{"compound": "monoclinic Ga2O3", "system": "(H_i–Zn_Ga) defect complex, charge +1, spin 1/2, on the Ga site with 4 O at a mean 1.84 Å, about C1 symmetry, nucleus: O with 2 Ga at 1.91 to 2.04 Å and 1 Zn at 2.01 Å, with the most spin", "method": "HSE06", "smallest-magnitude principal value of the ¹⁷O hyperfine tensor [MHz]": 46.8, "intermediate-magnitude principal value of the ¹⁷O hyperfine tensor [MHz]": 47.6, "¹⁷O A-tensor eigenvalue of largest magnitude [MHz]": -296, "core-polarization contribution to the ¹⁷O isotropic hyperfine coupling constant [MHz]": 98.6}
{"compound": "wurtzite AlN", "space_group": "P63mc", "system": "Ca on Al's site next to Ca on Al's site, charge 0, spin 1, about C1 symmetry", "method": "PBEsol on HSE06 geometries", "N↑ − N↓ summed over all Al atoms [electrons]": 0.03, "N↑ − N↓ summed over all Ca atoms [electrons]": 0.10, "N↑ − N↓ summed over all N atoms [electrons]": 1.87}
{"compound": "second transition state in the aqueous oxidation of the Si-H bond of Si(SiH3)F2-H (a cluster model of silicon) by H2O2 with HCl", "system": "3 further explicit waters, etchant at 1 mol/L, its parts already together, multistep oxidation; at this point: Si-O forms, H-O forms, Si-H breaks, O-O breaks and H transfer", "method": "ωB97M-V/SMD//B3LYP-D4", "Wiberg bond index of the Si–H bond to the leaving group": 0.61, "IAO partial charge of the central Si [e]": 1.40, "leaving H atom charge (IAO) [e]": -0.12, "Wiberg bond index of the forming Si–O bond": 0.05}
{"compound": "aluminum adatom on silver (100)", "method": "transition-state theory on RPBE with r²SCAN+rVV10's prefactor", "remark": "the same calculation in r2SCAN+rVV10 missed its lab check on barriers", "per-path rate constant for hopping in the lowest-barrier direction at 25 °C [s⁻¹]": 7100, "per-path rate constant for hopping in the lowest-barrier direction at 100 °C [s⁻¹]": 440000, "per-path rate constant for hopping in the lowest-barrier direction at 250 °C [s⁻¹]": 5e+07, "per-path rate constant for hopping in the lowest-barrier direction at 400 °C [s⁻¹]": 6.8e+08}